First-principles data

Crystal; System; Method; Remark; Result
isolated neutral Pd–Re diatomic system; lowest electronic state found, classical scattering, repulsive part of the potential, vs. center-of-mass energy; scalar-relativistic r2SCAN; not checked against measurements; "cross section for momentum transfer at an energy of 100 eV 4.94 Å²; cross section for momentum transfer at an energy of 300 eV 3.33 Å²; cross section for momentum transfer at an energy of 1000 eV 1.99 Å²; cross section for momentum transfer at an energy of 3000 eV 1.13 Å²"
MeCpH adsorbed on Rh(211); MeCpH: 1-methylcyclopentadiene; rev-vdW-DF2; -; "nearest surface Rh distance from adsorbate C 2.14 Å; r_max(C–C), adsorbate-internal bonds 1.52 Å"
one added water molecule (whole or as two hydroxyls) in amorphous In-Zn oxide (In:Zn = 5:1); at a site beside a void where it rests at charge 0 as two hydroxyls, with O bonded to In at 2.25 Å, In at 2.33 Å, In at 2.36 Å, and O bonded to In at 2.18 Å, In at 2.28 Å, In at 2.35 Å; HSE06 (relaxed in HSE06); "a learned potential made the glass; not checked against measurements, and a related check on crystals missed; one site in one model"; energy of the hydroxyl pair with respect to the undissociated molecule -1.19 eV
isolated neutral Zn–Ru diatomic system; lowest-energy state found, with respect to the isolated atoms; scalar-relativistic PBE0; not checked against measurements; "pair interaction energy at an interatomic distance of 0.7 Å 589.6 eV; pair interaction energy at an interatomic distance of 0.8 Å 347.0 eV; pair interaction energy at an interatomic distance of 0.9 Å 213.6 eV; pair interaction energy at an interatomic distance of 1 Å 134.2 eV; pair interaction energy at an interatomic distance of 1.1 Å 84.86 eV; pair interaction energy at an interatomic distance of 1.2 Å 54.05 eV"